{"formula": "Cs2Rb2OBr2", "sg": "I4/mmm", "xc": "r2SCAN+D3(BJ)-ATM", "mean electronic dielectric constant ε∞": 2.680, "long-wavelength refractive index n∞ averaged over polarisation directions": 1.637}
{"formula": "ZnGa2STe3", "sg": "P1", "xc": "GGA-PBEsol", "remark": "doubtful", "mean electronic dielectric constant ε∞": 9.993, "long-wavelength refractive index n∞ averaged over polarisation directions": 3.161}
{"formula": "K2Na2SSe", "sg": "P4mm", "xc": "r²SCAN", "mean electronic dielectric constant ε∞": 3.390, "long-wavelength refractive index n∞ averaged over polarisation directions": 1.841, "ne − no": 0.000}
{"formula": "BeZn3S2Se2", "sg": "Amm2", "xc": "GGA-PBEsol", "mean electronic dielectric constant ε∞": 6.453, "long-wavelength refractive index n∞ averaged over polarisation directions": 2.540}